Simulation summary

Within r²SCAN ΔSCF on r²SCAN+rVV10 geometries, a surface Zn atom (bonded to 2 O, and to 2 F of the adsorbate; 0.1 Å below the adsorbate-free surface's top heavy atom) beside reacted MoF6 (split into F5MoO (with O from the slab, on Zn) and F (on Zn)) on clean wz-ZnO(10-10) surface (coverage 0.75 per nm²) (remark: its lab check passed, but had no case like this; its calibration, in a metal, may not carry over; other products may be lower) is found to have a Zn 2p3/2 binding energy (referenced to the vacuum level of the adsorbate-free surface, calibrated to one measured line) of 1027.05 eV.